Computed values

According to rev-vdW-DF2, AlCpCl adsorbed on Al-terminated NiAl(100) (remark: an adsorbate's ring lies on the surface, and has nearly left its metal) has a nearest-neighbour distance from adsorbate Al to surface Al of 2.54 Å, a shortest C–Al bond length between adsorbate and surface of 2.03 Å, a shortest Cl–Al bond length between adsorbate and surface of 2.37 Å, a longest C-C bond length in the adsorbate of 1.57 Å, an Al-C bond length of the adsorbed species of 1.97 Å and an Al-Cl bond length of the adsorbed species of 2.34 Å.